compound  case  method  remark  result
wurtzite ZnO with Cd on 8.33% of the cation sites  (0001) film at -3% biaxial strain, one quasi-random Zn44Cd4O48 cell, lowest unconstrained path found for polarization reversal in 48 formula units  HSE06 on r2SCAN+rVV10 geometries  not checked against measurements  switching barrier 61.0 meV per formula unit
lutetium-doped ZrO2 in the polar Pca2_1 phase, Lu on 6.25% of cation sites with compensating V_O on 1.56% of O sites  (111) film at +2% biaxial strain, one quasi-random Zr30Lu2O63 cell, uniform polarization reversal with oxygen crossing the cation planes, through Pbcm  r2SCAN+rVV10  not checked against measurements  switching barrier 153.0 meV per formula unit; energy of the reversed state relative to the start, with the dopants left in place -3.2 meV per formula unit; spontaneous polarization (half the charge switched along c) 70.2 μC/cm²; spontaneous polarization (normal to the film) 39.9 μC/cm²
polar orthorhombic (Pca21) Hf0.5Zr0.5O2 with Ti on 12.5% of the cation sites  (111) film at -2% biaxial strain, one quasi-random Hf14Zr14Ti4O64 cell, uniform polarization reversal with oxygen crossing the cation planes, through Pbcm  r2SCAN  not checked against measurements  switching barrier 114.3 meV per formula unit; energy of the reversed state relative to the start, with the dopants left in place -2.7 meV per formula unit; spontaneous polarization (half the charge switched along c) 68.5 μC/cm²
polar orthorhombic (Pca21) HfO2 with Ba on 3.12% of the cation sites and Nb on 6.25% of the cation sites  stress-free, one quasi-random Hf29Nb2BaO64 cell, uniform polarization reversal with oxygen crossing the cation planes, through Pbcm  r2SCAN  not checked against measurements  switching barrier 154.3 meV per formula unit; energy of the reversed state relative to the start, with the dopants left in place -1.9 meV per formula unit; spontaneous polarization (half the charge switched along c) 69.0 μC/cm²
polar orthorhombic (Pca21) Hf0.5Zr0.5O2 with La on 6.25% of the cation sites and Ta on 6.25% of the cation sites  (001) film at -2% biaxial strain, one quasi-random Hf14Zr14La2Ta2O64 cell, uniform polarization reversal with oxygen crossing the cation planes, through Pbcm  r2SCAN  not checked against measurements  switching barrier 128.4 meV per formula unit; energy of the reversed state relative to the start, with the dopants left in place 0.0 meV per formula unit; spontaneous polarization (half the charge switched along c) 68.1 μC/cm²
magnesium- and tin-codoped wurtzite AlN, with 25% and 25% of cation sites occupied, respectively  stress-free, one quasi-random Al24Mg12Sn12N48 cell, uniform polarization reversal through the layered hexagonal structure  HSE06 on r2SCAN+rVV10 geometries  not checked against measurements  switching barrier 209.0 meV per formula unit
Pca2₁ HfO2 with 6.25% Y on cation sites and 3.12% H on anion sites  stress-free, one quasi-random Hf30Y2O62H2 cell, lowest unconstrained path found for polarization reversal in 32 formula units  r2SCAN  not checked against measurements  switching barrier 51.0 meV per formula unit
polar orthorhombic ZrO2 with Sn substituting for 6.25% of the cations  (111) film at 0% biaxial strain, one quasi-random Zr30Sn2O64 cell, lowest unconstrained path found for polarization reversal in 32 formula units  r2SCAN  not checked against measurements  switching barrier 33.4 meV per formula unit
wurtzite GaN with Mg on 4.17% of the cation sites and Ta on 2.08% of the cation sites  stress-free, one quasi-random Ga45Mg2TaN48 cell, uniform polarization reversal through the layered hexagonal structure  PBEsol  not checked against measurements  switching barrier 411.5 meV per formula unit; energy of the reversed state relative to the start, with the dopants left in place 0.4 meV per formula unit; spontaneous polarization (half the charge switched along c) 132.1 μC/cm²
polar orthorhombic (Pca21) HfO2 with La on 6.25% of the cation sites and Ta on 6.25% of the cation sites  (001) film at +2% biaxial strain, one quasi-random Hf28La2Ta2O64 cell, lowest unconstrained path found for polarization reversal in 32 formula units  PBEsol  not checked against measurements; the path passes a structure below both polar states  switching barrier 8.3 meV per formula unit
As-doped wurtzite AlN (4.17% anion substitution)  stress-free, Al48N46As2 cell, lowest unconstrained path found for polarization reversal in 48 formula units  LDA  not checked against measurements  switching barrier 94.9 meV per formula unit
polar orthorhombic (Pca21) HfO2 with Gd on 12.5% of the cation sites and compensating vacancies on 3.12% of the O sites  (111) film at 0% biaxial strain, one quasi-random Hf28Gd4O62 cell, lowest unconstrained path found for polarization reversal in 32 formula units  r2SCAN  not checked against measurements  switching barrier 41.3 meV per formula unit
wurtzite AlN with Mg on 18.8% of the cation sites and compensating vacancies on 6.25% of the N sites  stress-free, one quasi-random Al39Mg9N45 cell, uniform polarization reversal through the layered hexagonal structure  r2SCAN  not checked against measurements  switching barrier 106.1 meV per formula unit; energy of the reversed state relative to the start, with the dopants left in place 10.1 meV per formula unit
Pca2₁ HfO2 with 12.5% Y on cation sites and compensating vacancies on 3.12% of O sites, dopants filling adjacent cation planes perpendicular to the b axis in turn  stress-free, Hf28Y4O62 cell, uniform polarization reversal with the polar and spacer layers swapping roles  LDA  not checked against measurements  switching barrier 51.7 meV per formula unit; energy of the reversed state relative to the start, with the dopants left in place 39.8 meV per formula unit; spontaneous polarization (half the charge switched along c) 42.9 μC/cm²
polar orthorhombic (Pca21) Hf0.25Zr0.75O2 with Sc on 6.25% of the cation sites and compensating vacancies on 1.56% of the O sites  stress-free, one quasi-random Zr23Hf7Sc2O63 cell, uniform polarization reversal with oxygen crossing the cation planes, through Pbcm  r2SCAN  not checked against measurements  switching barrier 150.2 meV per formula unit; energy of the reversed state relative to the start, with the dopants left in place 1.7 meV per formula unit; spontaneous polarization (half the charge switched along c) 67.6 μC/cm²
polar orthorhombic (Pca21) ZrO2 with Ce on 12.5% of the cation sites  (001) film at -2% biaxial strain, one quasi-random Zr28Ce4O64 cell, uniform polarization reversal with the polar and spacer layers swapping roles  r2SCAN+rVV10  not checked against measurements  switching barrier 25.4 meV per formula unit; energy of the reversed state relative to the start, with the dopants left in place 6.8 meV per formula unit; spontaneous polarization (half the charge switched along c) 53.0 μC/cm²
yttrium-doped Hf0.75Zr0.25O2 in the polar Pca2_1 phase, Y on 12.5% of cation sites with compensating V_O on 3.12% of O sites  stress-free, one quasi-random Hf21Zr7Y4O62 cell, uniform polarization reversal through the tetragonal structure  r2SCAN  not checked against measurements  switching barrier 37.3 meV per formula unit; energy of the reversed state relative to the start, with the dopants left in place 32.8 meV per formula unit; spontaneous polarization (half the charge switched along c) 36.3 μC/cm²
Hf0.5Zr0.5O2 (polar orthorhombic, Pca2_1) co-doped with Al on 3.12% and Gd on 3.12% of cation sites, with charge-compensating vacancies on 1.56% of the O sublattice  stress-free, one quasi-random Hf15Zr15AlGdO63 cell, uniform polarization reversal with oxygen crossing the cation planes, through Pbcm  r2SCAN  not checked against measurements  switching barrier 145.4 meV per formula unit; energy of the reversed state relative to the start, with the dopants left in place -0.3 meV per formula unit; spontaneous polarization (half the charge switched along c) 71.6 μC/cm²
wurtzite AlN with Li on 12.5% of the cation sites and Si on 25% of the cation sites  stress-free, one quasi-random Al30Si12Li6N48 cell, lowest unconstrained path found for polarization reversal in 48 formula units  PBEsol  not checked against measurements  switching barrier 85.1 meV per formula unit
polar orthorhombic (Pca21) HfO2 with Sc on 3.12% of the cation sites and V on 3.12% of the cation sites  stress-free, one quasi-random Hf30ScVO64 cell, lowest unconstrained path found for polarization reversal in 32 formula units  r2SCAN+rVV10  not checked against measurements  switching barrier 52.6 meV per formula unit
polar orthorhombic (Pca21) ZrO2 with Ga on 6.25% of the cation sites and compensating vacancies on 1.56% of the O sites  (111) film at +2% biaxial strain, one quasi-random Zr30Ga2O63 cell, lowest unconstrained path found for polarization reversal in 32 formula units  r2SCAN+rVV10  not checked against measurements; the saddle is unconfirmed; may be too low  switching barrier 50.9 meV per formula unit
zinc-doped ZrO2 in the polar Pca2_1 phase, Zn on 3.12% of cation sites with compensating V_O on 1.56% of O sites  (001) film at +2% biaxial strain, one quasi-random Zr31ZnO63 cell, uniform polarization reversal with the polar and spacer layers swapping roles  HSE06 on r2SCAN+rVV10 geometries  not checked against measurements; the path passes a structure below both polar states; may be too low, as this method's own top may lie elsewhere  switching barrier 8.6 meV per formula unit
ZrO2 in the polar orthorhombic (Pca2₁) phase with anion-site N (3.12%) and compensating vacancies on 1.56% of the O sites  (111) film at +2% biaxial strain, Zr32O61N2 cell, uniform polarization reversal with oxygen crossing the cation planes, through Pbcm  HSE06 on r2SCAN+rVV10 geometries  not checked against measurements  switching barrier 187.6 meV per formula unit
beryllium- and germanium-codoped wurtzite GaN, with 8.33% and 8.33% of cation sites occupied, respectively  stress-free, one quasi-random Ga40Be4Ge4N48 cell, lowest unconstrained path found for polarization reversal in 48 formula units  r2SCAN+rVV10  not checked against measurements  switching barrier 110.7 meV per formula unit